Simulation summary

Ca2AcNbN4 (Pmn21) by r²SCAN shifted to the HSE06 gap → refractive index extrapolated to infinite wavelength 2.34, high-frequency dielectric constant 5.49, 589 nm refractive index 2.46, zero-frequency electronic birefringence Δn(0) 0.033, birefringence value (Δn) at λ = 589 nm 0.043, Abbe no. 15
triclinic Al2MgTe3Se (P1) by r²SCAN+rVV10 shifted to the HSE06 gap → refractive index extrapolated to infinite wavelength 2.49, high-frequency dielectric constant 6.19, 589 nm refractive index 2.67, zero-frequency electronic birefringence Δn(0) 0.025, birefringence value (Δn) at λ = 589 nm 0.041, Abbe no. 11
orthorhombic AlNaO2 (Pna21) by r²SCAN shifted to the HSE06 gap → refractive index extrapolated to infinite wavelength 1.55, high-frequency dielectric constant 2.41, 589 nm refractive index 1.56, zero-frequency electronic birefringence Δn(0) 0.008, birefringence value (Δn) at λ = 589 nm 0.009, Abbe no. 58; vs observed: refractive index 1.566 (at 589 nm)
monoclinic ScCuS2 (P2/m) by r²SCAN shifted to the HSE06 gap → refractive index extrapolated to infinite wavelength 2.89, high-frequency dielectric constant 8.38, 589 nm refractive index 3.41, zero-frequency electronic birefringence Δn(0) 0.091, birefringence value (Δn) at λ = 589 nm 0.200, direct absorption onset at α = 1 μm⁻¹ 2.24 eV